NbMoS4, sheet by rSCAN => vacuum work function 6.25 eV
AsI3 (R-3), -1.6% uniaxial strain along [1-100] by r2SCAN+D3(BJ) => D_calc 4.962 g/cm^3, mean ε_trans 0.219 %; vs experiment: unstrained AsI3 (hexagonal, R-3): density 4.73 g/cm³ (298 K)
beta′-AuZn by GGA-PBE (remark: without LO-TO splitting) => highest optical phonon frequency at Γ 128 cm^-1
Ti5Co11 (P4mm), -0.8% biaxial strain in the (100) plane by GGA-PBEsol => mean atomic volume 11.4 Å³ per atom
CaHCl (P63/mmc) by GW (G₀W₀@PBE) => computed band gap 6.17 eV
CsInPb₂F₆ (R3) by SevenNet-0 (machine-learned potential) => elastic stiffness coefficient c44 9.83 GPa, polycrystalline Poisson's ratio ν (Hill average) 0.344, longitudinal wave speed c_L in a polycrystal 2.084 km s⁻¹, v_t (polycrystal) 1.017 km s⁻¹, Θ_D (elastic) 119.8 K
GaBNP (P6̄m2), (0001) in-plane biaxial strain of -1% by PBE+D3(BJ) => out-of-plane strain normal to (0001) 0.148 %
TaNb3P4 (Pmm2), +2.4% biaxial strain in the (010) plane by r²SCAN => cell parameter a 3.411 Å, cell length b 3.276 Å, unit-cell edge length c 11.70 Å, D_calc 7.411 g/cm^3, mean NN distance 2.555 Å, d_min(Ta–first shell) 2.545 Å
Sn2GeSiO8 (C2/m) by SevenNet-l3i5 (machine-learned potential) => v_t (polycrystal) 4.125 km s⁻¹, Θ_D (elastic) 620.3 K
CoPd₂NiGe₄ (Pm) by optB88-vdW => near-Fermi-level density of states (DOS, window half-width ≈ 0.2 eV) 0.317 states/eV per atom
HfZr2TiSi4 (Pm), +3% biaxial strain in the (001) plane by WC => near-Fermi-level density of states (DOS, window half-width ≈ 0.2 eV) 0.291 states/eV per atom
AlBN₂ (R3m), (0001) in-plane biaxial strain of +2% by GGA-PBE (remark: doubtful) => directional harmonic mean hole mass ⟨1/m_h*⟩⁻¹ 0.658 m_e
MnPdNi₆ (P4/mmm) by LDA => near-Fermi-level density of states (DOS, window half-width ≈ 0.2 eV) 1.629 states/eV per atom, spin polarization around the Fermi energy -30.83 %, largest atomic spin magnetic moment 2.953 Bohr magnetons
InGaO3 (Cm), +1% uniaxial strain along [010] by GGA-PBEsol => directional harmonic mean hole mass ⟨1/m_h*⟩⁻¹ 1.911 m_e, E_strain 0.777 meV/atom, applied uniaxial stress (σ > 0 for tension) 2.090 GPa
ZrS₂ (P3̄m1) by HSE03 => computed minimum direct band gap 2.094 eV
LaSb₂ (Cmce), (001) in-plane biaxial strain of -1.2% by GGA-PBEsol (remark: doubtful) => near-Fermi-level density of states (DOS, window half-width ≈ 0.4 eV) 0.371 states/eV per atom, E_strain 2.706 meV/atom